First-principles data

compound & symmetry & system & method & remark & result \\
\hline
C & Fd-3m & Pd on a lattice site, charge -2, spin 1, about C3v symmetry, nucleus: C with 4 C at 1.52 to 1.55 Å, 4.0 Å from the atom with the most spin, mean of 3 alike & HSE06 & - & A_iso(¹³C) 10.7 MHz; anisotropic ¹³C HFC A_aniso (A∥ = A_iso + 2A_aniso) 0.95 MHz; spin density integrated over the atom's Voronoi cell 0.016 electrons; s-projected spin magnetization within the atom's PAW sphere 0.003 electrons; l = 1 component of the spin population in the atom's PAW sphere 0.008 electrons \\
3C-SiC & - & Zn atom occupying a Si lattice site, 3C polytype, charge 0, spin 1, about C3v symmetry, nucleus: C with 4 Si at 1.88 to 1.89 Å, 2.95 Å from the atom with the most spin, mean of 3 alike & r²SCAN on HSE06 geometries & in a test radical the isotropic part was over 25% off the all-electron value & A_iso(¹³C) 3.99 MHz; anisotropic ¹³C HFC A_aniso (A∥ = A_iso + 2A_aniso) 1.87 MHz \\